hybrid DFT (HSE06) gives orthorhombic BaTeF6 [P2_12_12_1] a calculated electronic band gap of 6.13 eV. r2SCAN+rVV10, with independent particles gives chalcopyrite LiGaTe2 [I-42d] (gap: own, wavelength: 248, period: 100, width: 30, height: 150) a thin-film refractive index (n) at λ = 248 nm of 2.71 and a film k at 248 nm of 1.82. r2SCAN+rVV10 predicts that monoclinic Te4S [C2] has a formation energy per atom of 0.03 eV per atom. r2SCAN, an upper bound gives monoclinic WSb2O6 [Pc] a stabilisation energy of the polar phase relative to the non-polar reference of 11.2 meV per atom and a ferroelectric switching barrier of 11.2 meV per atom. DD-r2SCANH with spin-orbit coupling predicts that Zn2InOF5 [P21] has an excess of the smallest direct bandgap over the fundamental bandgap at the DD-r2SCANH level of 0.06 eV. DFT (r2SCAN) predicts that hexagonal MgIn2Ga2O7 [P6_3mc] has a V/N of 11.6 Å³ per atom. DFT (r2SCAN) gives the (331) face of cubic Dy2RhCu [Fm-3m] a surface formation energy of 1.24 J/m^2. DFT (r2SCAN) gives tetragonal ZnBi2 [P4_12_12] a formation energy per atom of 0.10 eV per atom.